Simulation summary

LDA on rescaled PBEsol geometries gives the (557) surface of Co (space group Fm-3m) (unreconstructed, vicinal to (111)) (remark: not checked against measurements) a γ_surf of 2.96 J/m². As measured, Co (Fm-3m) has a mean surface energy of 2.282 J/m² (high temperature, near melting point).